Compound & Space group & System & Method & Remark & Volume [Å3/atom] \\
\hline
Cu2VCl6 & R3 & - & r2SCAN+D3(BJ) & - & 21.0 \\
Zr-Pd-Cu compound ZrPd₂Cu & I4/mmm & -3% biaxial strain in the (110) plane & EAM (force field) & doubtful: it relaxed to a cell whose proportions differ from the given one's by over 8% & 15.6 \\